DFT results

Formula & Symmetry & Case & Method & Remark & Result \\
\hline
InSbS₂Se & P2₁/m, #11 & - & HSE06+D3 & - & lattice parameter along the a axis 6.466 Å; lattice constant b 5.315 Å; unit cell dimension c 7.913 Å; density 4.660 g/cm³; avg. NN distance rNN 2.497 Å; β (conventional cell) 95.72 ° \\
ordered Ga₀.₆₂₅Al₀.₃₇₅P₀.₇₅As₀.₂₅ & Cm, #8 & Zn substitutional on Al (next to 3 As and 1 P), sublattice concentration 1/6 & LDA & doubtful: it includes the strain energy of another functional's geometry & substitutional energy 1.19 eV \\
CrTa2NbC4 & R3m & - & PBEsol & - & mean density of states in a window of roughly ±0.4 eV centred on EF 0.434 states/eV per atom; near-EF spin polarization 18.31 %; max. atomic spin moment ms 1.561 μB \\
Cu4SiGe & Imma & - & HSE06 & - & theoretical band-gap energy 0.00 eV \\
AlGa₂B₂P₅ & Cm, #8 & (010) slab, thickness t = 5.3 Å & HSE06 & - & ionization potential (IP) 5.84 eV \\
RhPdCuAl & F-43m & neutral Cu-on-Rh antisite, 32-atom cell, from the pure elements & HSE06 & doubtful: it includes the strain energy of another functional's geometry & E_f 0.93 eV \\
Ru₃TiSc₂Si₃ & Cm, #8 & As substitutional on Si (next to 3 Ru, 4 Sc and 2 Ti), sublattice concentration 1/9 & PBEsol & doubtful: it relaxed to a cell whose proportions differ from the given one's by over 8% & substitutional energy -0.29 eV \\
LaPd2GeSb & Cmme & Pb substituting for Ge, 1 in 6 & PBEsol & - & substitutional energy 1.06 eV \\
LaBaNO & Pca2₁, #29 & (100) slab, thickness t = 11.1 Å & r2SCAN & - & theoretical minimum direct band gap 1.041 eV \\
SnCaBr₄ & C2/m, #12 & neutral Ca self-interstitial, 36 atoms per supercell & r2SCAN0 & - & theoretical energy gap between occupied and unoccupied states 2.556 eV \\
BiTaO4 & P-1 & Nb substituting for Bi (site 1 of 2), 1 in 4 & r2SCAN+rVV10 & - & substitutional energy -1.47 eV \\
Pd₅RuGeSi₂ & Amm2, #38 & neutral Si vacancy, 36 atoms per supercell & PBEsol & - & mean density of states in a window of roughly ±0.4 eV centred on EF 0.514 states/eV per atom \\